Calculated properties

At the r²SCAN level, a Zn atom (bonded to 4 O; 2.98 Å from the defect) at an O vacancy holding one H (charge +1; as H on metal; the missing O was bonded to 1 In, 1 Ga and 1 Zn; nearest metals Ga at 1.7 Å, Zn at 2.1 Å, In at 2.3 Å, Zn at 2.8 Å and Zn at 3.0 Å) in a-InGaZnO4 (remark: not checked against measurements; a learned potential made the glass; without the cell's charged background, about 0.2 eV higher per unit of positive charge; with the core hole its sign may differ) shows a Zn 1s binding energy shift in the initial-state approximation, relative to the Zn mean in the pristine film of -0.31 eV and an initial-state Zn 1s core-level shift (CLS) from the same atom's binding energy in the pristine structure of 0.17 eV.